compound, system, theory, remark, reaction enthalpy at 298 K [eV]
the reaction Mo(PF3)6(g) + 18 CH3CH2OH(g) → Mo(s) + 18 CH3CHO(g) + 6 PH3(g) + 18 HF(g), -, ωB97M(2) with measured sublimation enthalpies, the same calculation in ωB97M-V missed its lab check, 24.85
reaction Ru(dmpd)2(g) + 28 H2O(g) → Ru(s) + 14 CO2(g) + 39 H2(g), "dmpd: 2,4-dimethylpentadienyl", CCSD(T) with measured sublimation enthalpies, -, 12.51